DFT results

Task: estimate the rVV10 result for a substitutional Rh impurity at the Pt site (Rh_Pt) in PtBr₂I₂ (P1̄) (1 in every 6 substituted).
Answer: length of lattice vector a 6.915 Å, lattice parameter b 7.003 Å, length of lattice vector c 7.012 Å, mean dopant–neighbour distance over the 6 closest atoms 2.651 Å and relative change in volume per atom -1.519 %

Task: estimate the r2SCAN result for Ni₄Au₃ (I4/mmm).
Answer: length of lattice vector a 2.778 Å, length of lattice vector c 24.66 Å, crystal density 14.41 g/cc, average distance from each atom to its closest neighbor 2.518 Å and shortest interatomic distance 2.391 Å